Calculated properties

1. gas-phase dissociative ionization e⁻ + SeMePh → SeMe + Ph⁺ + 2 e⁻: PBE0-D3(BJ)//ωB97X-D3(BJ) (remark: not checked against measurements) 0 K thermochemical threshold energy 11.36 eV
2. gas-phase dissociative electron attachment e⁻ + PH(NEtMe)2 → PH(NEtMe) + NEtMe⁻: PBE0-D3(BJ)//ωB97X-D3(BJ) (remark: not checked against measurements) 0 K thermochemical threshold energy 2.20 eV
3. the gas-phase ion-pair formation e⁻ + Y(allyl)3 → Y(allyl)2⁺ + allyl⁻ + e⁻: PBE0-D3(BJ)//ωB97X-D3(BJ) (remark: not checked against measurements) 0 K thermochemical threshold energy 7.67 eV
4. the gas-phase ion-pair formation e⁻ + TeH(NiPr2) → TeH⁻ + NiPr2⁺ (rearranged) + e⁻: CCSD(T)//ωB97X-D3(BJ) (remark: not checked against measurements) 0 K thermochemical threshold energy 4.31 eV
5. neutral-Br-loss channel of dissociative electron attachment to gaseous BBr₃(py), giving BBr₂(py)⁻, py: pyridine: CCSD(T)//ωB97X-D3(BJ) (remark: not checked against measurements) 0 K thermochemical threshold energy 1.96 eV
6. gas-phase dissociative electron attachment e⁻ + SiCl3(OiPr) → SiCl3⁻ + OiPr: CCSD(T)//ωB97X-D3(BJ) (remark: not checked against measurements) 0 K thermochemical threshold energy 2.32 eV
7. the gas-phase dissociative ionization e⁻ + HfF(NMe2)3 → HfF(NMe2)2 + NMe2⁺ (rearranged) + 2 e⁻: PBE0-D3(BJ)//ωB97X-D3(BJ) (remark: not checked against measurements) 0 K thermochemical threshold energy 9.80 eV
8. gas-phase dissociative electron attachment e⁻ + Se(NEtMe)2 → Se(NEtMe)⁻ + NEtMe: CCSD(T)//ωB97X-D3(BJ) (remark: not checked against measurements) 0 K thermochemical threshold energy 0.33 eV